DFT results

[harmonic transition-state theory on RPBE//rev-vdW-DF2] the reaction Rh(acac)(CO)2* + H* → Rh(CO)2* + Hacac* on Rh(111) precovered with 10.2 H per nm², 1.57 nm² cell, Hacac: acetylacetone (enol), acac: acetylacetonate (remark: the barrier may be too low, as DFT didn't follow the whole path; DFT didn't follow the whole path; may be too fast, as any rise to the separated fragments isn't counted): log10 of the forward rate constant in s⁻¹ at 200 °C, per site at unit coverages = -7.2, log10 of the forward rate constant in s⁻¹ at 300 °C, per site at unit coverages = -3.7, log10 of the forward rate constant in s⁻¹ at 400 °C, per site at unit coverages = -1.2
[PBEsol + Boltzmann transport with a constant mean free path] CaPb3 (space group Pm-3m), r2SCAN structure (remark: the same calculation in r2SCAN missed its lab check; the lattice has imaginary phonons at 295 K in one or more functionals): apparent Hall density at T = 295 K based on the magnitude of the average R_H = 0.280 ×10²² cm⁻³, μ_H/λ at 295 K (mean free path λ in nm) = 10.2 cm²/(V s)
[r2SCAN meta-GGA] β-gallia (space group C2/m), interstitial Ni atom (remark: a lower state may be missing): Ni local moment for q = +2 (PAW sphere) = 1.61 μ_B, Ni local moment for q = +1 (PAW sphere) = 0.88 μ_B
[rev-vdW-DF2//r²SCAN+rVV10] HfF4 (100) surface, reaction Hf* + 4 F* + C2H6(g) → Hf vacancy + HfF3(C2H5)(g) + HF(g) at a top Hf atom (originally bonded to 6 F), 1.52 nm² slab cell (remark: r2SCAN+rVV10 missed its lab check on which materials etch): overall reaction energy per atom removed = 4.96 eV
[transition-state theory on optB88-vdW//r²SCAN+rVV10] clean (0001) facet of Ru, reaction Hf(MeCp)2Me(OMe) → Hf(MeCp)2(OMe)* + Me* (Hf(MeCp)2Me(OMe) = methoxo(methyl)bis(methylcyclopentadienyl)hafnium) at a full inhibitor layer of ethanol (bound by EtOH → C2H5O* + ½ H2; 5.7 per nm²), surface cell area 1.57 nm², p = 10 Pa (remark: not checked against measurements; a product has no bond to the surface, and might desorb; an unconfirmed saddle; the inhibitors move aside, over an unknown barrier; the product can fall back, so it assumes a further step that takes 1 s; with estimated vibrations): lg(r_net / s⁻¹) per site, competing pathways excluded, T = 150 °C = -23.8, lg(r_net / s⁻¹) per site, competing pathways excluded, T = 250 °C = -20.3, lg(r_net / s⁻¹) per site, competing pathways excluded, T = 350 °C = -19.6
[scalar-relativistic r²SCAN] isolated He⁰–V⁰ atom pair, lowest-energy electronic solution found, head-on encounter, energy as E_CM (remark: not checked against measurements): closest-approach distance at 300 eV = 0.3665 Å, closest-approach distance at 1000 eV = 0.2132 Å, closest-approach distance at 3000 eV = 0.1107 Å
[transition-state theory on RPBE//r²SCAN+rVV10] otherwise H-covered Si0.5Ge0.5(001)-2×1, strained to the lattice of Si (−2.0%), reaction SiHCl3(g) → SiHCl2* + Cl* (dissociative adsorption) at the two atoms of one dimer (bare Ge and bare Ge), 2.36 nm² cell (remark: r2SCAN+rVV10 missed its lab check on barriers; one random arrangement of the alloy): log10 of the reaction rate per free site in s⁻¹ from the gas at 1 Torr and 400 °C = -5.2, log10 of the reaction rate per free site in s⁻¹ from the gas at 1 Torr and 600 °C = -3.7, log10 of the reaction rate per free site in s⁻¹ from the gas at 1 Torr and 800 °C = -2.8, log10 of the reaction rate per free site in s⁻¹ from the gas at 1 Torr and 1000 °C = -2.1
[a collision-limit estimate on ωB97M-V//PBE0-D3(BJ)] gas-phase reaction ZrCl4(SMe2) → ZrCl4 + Me2S (remark: not checked against measurements): log₁₀ of the upper-bound high-pressure-limit rate coefficient in s⁻¹ at 200 °C = 9.6, log₁₀ of the upper-bound high-pressure-limit rate coefficient in s⁻¹ at 300 °C = 11.0, log₁₀ of the upper-bound high-pressure-limit rate coefficient in s⁻¹ at 400 °C = 12.0
[r2SCAN meta-GGA] a-InGaZnO4 at a low density of 5.24 g/cm³, O atom (bonded to 2 Ga and 1 Zn; 3.92 Å from the defect) at interstitial H (charge -1; as H on metal; nearest metals Zn at 1.7 Å, Zn at 1.8 Å, Zn at 3.5 Å, Ga at 3.6 Å and In at 3.7 Å) (remark: such values missed their lab check; a learned potential made the glass; usually not the lowest form at this charge; includes a lasting rearrangement of the glass): ¹⁷O quadrupolar coupling constant C_Q = 4.12 MHz, quadrupole asymmetry parameter η = 0.54
[r2SCAN meta-GGA] amorphous oxide with a metal composition of In:Ga:Zn = 3:1:2, O atom (neighbours Ga at 1.81 Å (which has 4 O), Zn at 1.90 Å (5 O), In at 2.23 Å (6 O); 3.4 Å from the defect) at an O vacancy (charge 0; the missing O was bonded to 2 In and 1 Ga; nearest metals In at 1.7 Å, In at 2.3 Å, Ga at 2.4 Å, Ga at 3.1 Å and Zn at 3.5 Å) (remark: not checked against measurements; a learned potential made the glass; it may ionize in a larger cell; with the core hole its sign may differ): initial-state O 1s core-level shift (CLS) from the mean O binding energy in the defect-free film = -0.62 eV, change in the atom's initial-state O 1s binding energy on introducing the defect = -0.34 eV
[r²SCAN+rVV10 with HSE06 band edges] 2H-MoS2 (space group P63/mmc), Fe on Mo's site (remark: a charge may not be stable; a further charge may be stable; this method missed its lab check): lowest stable charge state = -2 e
[r2SCAN meta-GGA] wurtzite AlN (space group P63mc), Sn on Al's site, charge -1: Sn displacement from the ideal lattice site = 0.11 Å